| Crystal | Symmetry | System | Functional | Remark | Result |
|---|---|---|---|---|---|
| junction of amorphous HfO₂ and amorphous SiO₂ between TiN(001) slabs with its oxygen content raised by 1.7 atoms per square nanometer | - | added O atom (bonded to 1 Ti at 1.70 Å and 1 Si at 1.81 Å with an angle of 160°; 2.0 Å into the amorphous SiO2 from the electrode's outer plane) at interstitial O (2.0 Å into the amorphous SiO2 from the electrode's outer plane) in a stack | PBEsol ΔSCF on r2SCAN geometries | atoms' shifts narrowly missed their lab check; one small model of the interface; the oxide's binding energies are probably too high | oxygen 1s photoelectron binding energy E_b below the Fermi level, calibrated to one experimental reference line 529.74 eV |
| 3C-CSi | F4̄3m, cubic | Bi atom occupying a Si lattice site, charge state +1, free-carrier scattering neglected | HSE06 (partly with r2SCAN force constants) + T-matrix and Boltzmann transport | the same calculation in r2SCAN missed its lab check on dopants that give free carriers; the defect's scattering is probably a little low; rough, as it's largely extrapolated to long waves; from a small supercell, whose images affect the defect strongly | κ_ph (T = 300 K, n_def = 1 × 10²¹ cm⁻³) 46.0 W/(m·K) |
| single adsorbed carbon atom on bare (0001)-oriented theta-TaN terminated by its tantalum plane | - | - | transition-state theory on r2SCAN+rVV10 with rev-vdW-DF2's prefactor | this method missed its lab check on barriers; the slab's magnetism may be an artefact | Γ_hop per path in the easiest direction at 25 °C 87000 s⁻¹; Γ_hop per path in the easiest direction at 100 °C 3.5e+06 s⁻¹; Γ_hop per path in the easiest direction at 250 °C 2.4e+08 s⁻¹; Γ_hop per path in the easiest direction at 400 °C 2.5e+09 s⁻¹ |
| a-Si₃N₄ with an areal density of 4.3 per nm² for NH₂ and 4.3 per nm² for NH | - | reaction N-H* + Mo(NtBu)2(NMe2)2 → N-Mo(NtBu)2(NMe2)* + HNMe2 (Mo(NtBu)2(NMe2)2 = bis(tert-butylimido)bis(dimethylamido)molybdenum), 2.33 nm² surface unit cell | rev-vdW-DF2//r2SCAN+rVV10 | not checked against measurements; its edge-sharing tetrahedra may be unusually reactive; one patch of a glass that a learned potential made; the gaseous product is hardly bound there; the slab has a lower form | reaction energy from the separated reactants to the adsorbed products -0.53 eV |